Calculations on ZrTi2W (P4/mmm) with GGA-PBEsol (remark: without LO-TO splitting) yield a highest zone-center phonon of 260 cm-1.
Calculations on Co4Al5Si3 (P-43m) with HSE yield a formation energy of -0.2 eV/atom.
With LDA, we obtain for Ti2Sn3C5 (R3m) (remark: doubtful: it includes the strain energy of another functional's geometry) a formation energy of 0.4 eV/atom.
With r²SCAN, we obtain for AlB5Sb5As (Pm) a mean distance from the Sb site to its 4 nearest neighbours of 2.328 Å.
With HSE, we obtain for YScZnAg (F-43m) a computed band gap of 0.0 eV.
Calculations on Hf2Mo2CN2 (Imm2) (on the lattice of Hf2Nb2CN2) with BEEF-vdW yield a density of states within about 0.2 eV of the Fermi level of 0.507 states/eV per atom.
Calculations on Cs2TeBr3Cl3 (Cm) with r²SCAN+rVV10 yield a hole mass (harmonic mean over directions) of 1.407 m_e.
Calculations on Al4AsSbBi2 (P2/m) (at a pressure of 1 GPa) with GGA-PBEsol (remark: without LO-TO splitting) yield a highest zone-center phonon of 275 cm-1.
Calculations on BSe (boron monoselenide) (P-3m1) with AFQMC yield a cohesive energy of 4.564 eV/atom.
With r²SCAN, we obtain for CaLa2SiO6 (R-3) a hole mass (harmonic mean over directions) of 1.512 m_e.
With HSE06+BSE, we obtain for TlScF6 (R-3) (+3.6% strain applied along the [0001] axis) a binding energy of the lowest direct exciton of 1.816 eV, an energy of the lowest bright exciton of 4.456 eV and a refractive index at 589 nm with excitons of 1.695.
With r²SCAN, we obtain for FeAuNi (I4mm) a volume of 13 Å³/atom.